PBEsol run on IrLaCa3 (P4/mmm) finished: crystallographic density D_x = 4.25 g/cm^3, energy relative to competing phases = 38 meV per atom, density of states at the Fermi energy = 0.66 per eV per atom